Q: What does HSE06 with spin-orbit coupling give for AgS in C2/m?
A: The E_inv (HSE06, negative for inverted bands) is 0.19 eV, the energy gap Eg from HSE06 with spin-orbit interaction is 0.00 eV and the HSE06 topological band gap is 0.00 eV.

Q: What does HSE06 with spin-orbit coupling give for CuLi3S2 in Ibam?
A: The E_inv (HSE06, negative for inverted bands) is 3.11 eV, the energy gap Eg from HSE06 with spin-orbit interaction is 3.10 eV and the HSE06 topological band gap is 0.00 eV.

Q: What does HSE06 with spin-orbit coupling give for Ag2ZnSnS4 in I-42m?
A: The E_inv (HSE06, negative for inverted bands) is 1.32 eV, the energy gap Eg from HSE06 with spin-orbit interaction is 1.32 eV and the HSE06 topological band gap is 0.00 eV.

Task: estimate the HSE06 with spin-orbit coupling result for Sr2TeI2 in R-3m.
Answer: E_inv (HSE06, negative for inverted bands) 3.93 eV, energy gap Eg from HSE06 with spin-orbit interaction 3.19 eV and HSE06 topological band gap 0.00 eV

Task: estimate the HSE06 with spin-orbit coupling result for GaBa4I3 in P2/c.
Answer: E_inv (HSE06, negative for inverted bands) -0.27 eV, energy gap Eg from HSE06 with spin-orbit interaction 0.00 eV and HSE06 topological band gap 0.00 eV